## Hf2Zr2CN3 [#166], neutral antisite N on the C sublattice (N_{C}), 32-site supercell
DFT (PBEsol) results
density of states within about 0.4 eV of the Fermi level: 0.290 states/eV per atom

## Mo2CoNiGe2 [#26]
DFT (PBEsol) results
density of states within about 0.4 eV of the Fermi level: 0.894 states/eV per atom
energy of mixing from MoCoGe and MoNiGe in the Pnma structure: 9.391 meV/atom

## ordered W0.5Mo0.5Ni [#123], Ta-on-W substitution (Ta_{W}), site fraction 1/8
DFT (r2SCAN) results
density of states within about 0.4 eV of the Fermi level: 0.892 states/eV per atom

## PdNi2Si3 [P4mm], Sb substituting for Si (site 1 of 6), 1 in 24
r2SCAN+SOC results
density of states within about 0.4 eV of the Fermi level: 0.320 states/eV per atom